Computed values

Task: estimate the rev-vdW-DF2//r2SCAN+rVV10 result for the reaction Br(g) → Br(surface) on Mo(100) slab, initially bare, with Br surface coverage of 7.6 atoms per square nanometre (surface area of 0.79 nm² per cell) (remark: r2SCAN+rVV10 missed its lab check; r2SCAN+rVV10's magnetism here may be an artefact).
Answer: integral reaction energy at this coverage, averaged from zero coverage -4.01 eV